Computed values

optB88-vdW gives Pt₃Nb₅ (Cmmm, #65) an average volume per atom of 17.2 Å³ per atom.
HSE predicts that SnCs₂Sb₂ (Ibam, #72) has an average volume per atom of 48.1 Å³ per atom.
optB86b-vdW predicts that In₃Ta (I4/mmm, #139) has an average volume per atom of 20.8 Å³ per atom.
r²SCAN predicts that Zn₂FeZr₃ (P4/mmm, #123) has an average volume per atom of 17.8 Å³ per atom.